clean Co(0001) single-crystal surface, ordered monolayer of the phosphonic acid C18H39O3P (R-PO(OH)2 → RPO3* + H2, R = octadecyl), 4.76 molecules per nm², 1 per cell | rev-vdW-DF2 (remark: not checked against measurements) | grafting energy per molecule from the vapour onto the ungrafted surface (favourable when negative): -2.85 eV | grafting energy per unit area from the vapour onto the ungrafted surface (negative = favourable): -13.6 eV/nm² | work function of the bare surface: 5.24 eV
O vacancy near the interface of SiO2 on a Si0.5Ge0.5(001) layer strained to the Si lattice, 5.7 Å into the amorphous SiO2 from interface 1, total charge 0, reaction: Si-Si + a free H atom → Si• + H-Si, or a bridge of H | r2SCAN meta-GGA (remark: one path at one site in one model; the start is hardly a minimum; not checked against measurements) | IS energy w.r.t. neutral site + H atom at infinite separation: -0.09 eV
reactant complex of the gas-phase ligand exchange Ti(N(CH3)2)4 + AlI3 → Ti(N(CH3)2)3I + Al(N(CH3)2)I2, singlet | ωB97M-V//ωB97X-D3(BJ) (remark: not checked against measurements) | ΔH_298 with respect to the isolated reactants: -181.4 kJ/mol
a-InZnO (In:Zn = 5:1), O atom (bonded to 2 In and 2 Zn; 2.95 Å from the defect) at an O vacancy (charge +2; the missing O was bonded to 2 In and 1 Zn; nearest metals Zn at 2.3 Å, In at 2.3 Å, In at 2.5 Å, Zn at 3.0 Å and Zn at 3.1 Å) | r2SCAN meta-GGA (remark: not checked against measurements; a learned potential made the glass; without the cell's charged background, about 0.2 eV higher per unit of positive charge; with the core hole its sign may differ) | O 1s binding energy shift in the initial-state approximation, relative to the O mean in the pristine film: 0.04 eV | initial-state O 1s core-level shift (CLS) from the same atom's binding energy in the pristine structure: 0.17 eV
aqueous conversion of [WF2(OH)3(H2O)]⁻ (octahedral, triplet) to [WOF2(OH)]⁻ (square planar, singlet), balanced by liquid water | PBE0-D3(BJ)/SMD//B3LYP-D4 with no outer waters (remark: not checked against measurements) | standard-state Gibbs free energy change (25 °C): 24.9 kJ/mol
A-La2O3, Al-F pair (AlLa–FO), charge +1, on the O site with 6 La at 2.73 Å, atom: O with 1 Al at 1.80 Å and 3 La at 2.53 to 2.69 Å, 1.8 Å from the defect | r2SCAN meta-GGA | ground-state partial charge on oxygen from Bader analysis: -1.53 e | Δq_Bader(O) relative to the pristine bulk: -0.17 e
alpha-quartz O2Si, Hf-Cu pair (Hf_Si–Cu_i), charge +2, spin 1/2, about C1 symmetry, nucleus: O with 2 Si at 1.68 Å and 1 Cu at 1.92 Å, 1.92 Å from the atom with the most spin | r2SCAN on HSE06 geometries | e²qQ/h for ¹⁷O: 5.26 MHz | Voronoi spin population of the atom: 0.060 electrons
m-phase HfO2 (P21/c), uncompensated V_O site fraction 1.56%, clamped to the polar phase's (001) plane at 0% biaxial strain, in its own lowest orientation, Hf32O63 cell | DFT (PBEsol) (remark: not checked against measurements) | energy difference from the polar Pca2_1 film, E − E_film(Pca2_1): -49.4 meV per formula unit
Al3Pd2 (No. 164), freestanding NW (wire axis ∥ [0001], D = 0.97 nm), 24 atoms per repeat, as Al14Pd10, 300 K, current along the wire | PBEsol on rescaled r2SCAN geometries (remark: not checked against measurements) | conductance in the ballistic limit: 6.35 G₀ | ballistic electrical conductance divided by cross-section area: 0.668 ×10¹⁵ S/m² | bulk-normalized ballistic conductance per area: 1.45 | CRTA conductivity divided by the bulk value at identical τ: 0.946
Si(100)-(2×1) with every dimer capped by one NH2 and one H, the NH2 groups aligned on one side of the row, surface Si atom (bonded to H and 2 Si, and to F of the adsorbate; 1.6 Å below the adsorbate-free surface's top heavy atom) beside reacted XeF2 (split into Xe (with no bond to the surface) and 2 × F (on Si)), coverage 0.85 per nm² | HSE06 ΔSCF on r2SCAN+rVV10 geometries (remark: its lab check passed, but had no case like this; other products may be lower) | BE(Si 2p3/2) relative to E_vac of the surface prior to adsorption (single-line experimental calibration): 104.79 eV | Si 2p3/2 binding energy shift relative to the substrate peak: 1.43 eV
Cu (Fm-3m), in shear on (111) along [1-10], other stresses relaxed | RPBE (remark: the same calculation in r2SCAN missed its lab check) | theoretical shear strength at the first true-stress peak: 2.37 GPa
α-Al2O3 (No. 167), Hf-H pair (Hf_Al–H_i), charge -1, spin 1/2, about C1 symmetry | HSE06 hybrid DFT | total spin-up minus spin-down population of the Al atoms: 0.06 electrons | total spin-up minus spin-down population of the H atoms: 0.07 electrons | total spin-up minus spin-down population of the Hf atoms: 0.58 electrons | total spin-up minus spin-down population of the O atoms: 0.29 electrons
monoclinic O2Zr (No. 14), Al-C pair (AlZr–CO), charge 0, spin 1/2, on the O site with 3 Zr at a mean 2.09 Å, about C1 symmetry, nucleus: O with 1 C at 1.45 Å and 3 Zr at 2.15 to 2.29 Å, 1.45 Å from the atom with the most spin | HSE06 hybrid DFT (remark: this charge is never the stable one) | a_iso(¹⁷O): -8.72 MHz | anisotropic part b of the ¹⁷O hyperfine interaction (A∥ = a_iso + 2b): -13.4 MHz | e²qQ/h for ¹⁷O: -6.27 MHz | electric field gradient asymmetry parameter: 0.48 | Voronoi spin population of the atom: 0.084 electrons | s-orbital spin population in the atom's PAW sphere: 0.001 electrons
interstitial H in amorphous In-La oxide (In:La = 5:1), mean over sites | r2SCAN meta-GGA (remark: a learned potential made the glass; not checked against measurements; the RPA puts such levels lower in energy; some of its traps are shallow in r2SCAN, and may ionise in a larger cell) | transition level (1-/1+) below Ec: -0.78 eV | depth of the ε(+1/-1) transition level below the CBM, after any downhill hop at each charge: -0.79 eV
amorphous phase of In-Ga-Zn-O with 1:1:4 cation stoichiometry, O atom (bonded to 2 In and 2 Zn; 3.10 Å from the defect) at an O vacancy (charge 0; the missing O was bonded to 1 Ga and 2 Zn; nearest metals Ga at 1.5 Å, Zn at 1.7 Å, Zn at 2.2 Å, Zn at 3.1 Å and Zn at 3.2 Å) | r2SCAN meta-GGA (remark: such values missed their lab check; a learned potential made the glass) | ¹⁷O NMR quadrupolar coupling parameter C_Q: 1.83 MHz | quadrupolar asymmetry parameter ηQ: 0.52
V_Se+Cl near the a-HfO2/1L-WSe2 interface, 1.6 Å into the monolayer WSe2 from interface 1 | TASK (remark: one site in one model; one charge is only metastable; its depth differs with its charge; the same calculation in HSE06 missed its lab check) | E(-2/-3) − Ev, 1L-WSe2: 1.83 eV